Computed values

Co6BaS8 in No. 148 | DFT (r2SCAN) | ⟨V_Bader⟩(Ba) 24.7 Å3 | ⟨V_Bader⟩(Co) 10.3 Å3 | ⟨V_Bader⟩(S) 20.9 Å3
OsNiLa in No. 74 | DFT (r2SCAN) | electron occupation of the 5d subshell per osmium atom 7.0 | E_F-referenced center of mass of the occupied Os 5d partial DOS -2.61 eV
Sn2Pd4CaSr in No. 187 | DFT (r2SCAN) | volume 22.3 Å³/atom
Pt5Mn in No. 65 | DFT (r2SCAN) | heat of formation -0.36 eV atom⁻¹
SnZnSbP in No. 9 | r²SCAN+rVV10 | energy above hull (E_hull) 24 meV atom⁻¹ | E_coh 3.02 eV atom⁻¹ | density 5.31 g/cm^3 | energy of formation including the spin-orbit interaction -0.149 eV atom⁻¹
PbCaNa2Cl8 in No. 10 | r²SCAN+rVV10 | conduction-band density-of-states effective mass 1.2 m_e | effective density of states in the conduction band at 300 K 3.3e+19 cm^-3 | energy distance from the lowest conduction band to the next 4.95 eV | hole effective mass m_h* 10 m_e | hole density-of-states effective mass 8.3 m_e | effective density of states in the valence band at 300 K 6e+20 cm^-3
MnRh4Ir in Cmmm | DFT (r2SCAN) | free-carrier plasma energy without interband screening 5.67 eV | smallest eigenvalue of the unscreened plasma frequency tensor 4.63 eV | lowest plasmon energy 9.12 eV | −ε′/ε″ (633 nm) 0.57 | percentage of solar radiation absorbed by an opaque slab 24 % | visible light transmittance of a 10 nm film 10 %
Rb3NaSe2 in Ibam | r²SCAN+rVV10 | conduction-band density-of-states effective mass 0.29 m_e | effective density of states in the conduction band at 300 K 3.9e+18 cm^-3 | energy distance from the lowest conduction band to the next 1.53 eV | hole effective mass m_h* 4.9 m_e | hole density-of-states effective mass 6.4 m_e | effective density of states in the valence band at 300 K 4e+20 cm^-3